When rhombohedral Pb2CoMnO6 (lead cobalt manganese oxide) (R3) is calculated with r2SCAN+U, the atomic volume is 12 A^3/atom.
We ran r2SCAN+rVV10 on tetragonal BeAl2Se4 (beryllium aluminum selenide) (I-42m) and found that its atomic volume is 22 A^3/atom.
When orthorhombic Cd3InGa2As3S3 (Pmm2) is calculated with DFT (r2SCAN), the atomic volume is 25 A^3/atom.
We ran DFT (r2SCAN) on In3SnO6 (Ia-3) and found that its atomic volume is 13 A^3/atom.
When orthorhombic TmHF2 (Pnma) is calculated with DFT (r2SCAN), the atomic volume is 11 A^3/atom.
We ran DFT (PBEsol) on tetragonal BaCu3AuTe2 (barium copper gold telluride) (P4/nmm) and found that its atomic volume is 22 A^3/atom.
When cubic Ta-Ir-Be compound TaIrBe2 (F-43m) is calculated with hybrid DFT (HSE06), the atomic volume is 13 A^3/atom.
When Cu2AgSnP7 (P21) is calculated with hybrid DFT (HSE06), the atomic volume is 19 A^3/atom.